r2SCAN run on Sn on Ga's site with added H near the interface of amorphous Al2O3 on β-Ga2O3(-201), 7.0 Å into the β-Ga2O3 from interface 1 (remark: one site in one model; shallow levels aren't counted; its depth differs with its charge) finished: stable charge across the gap of β-Ga2O3 = 2 e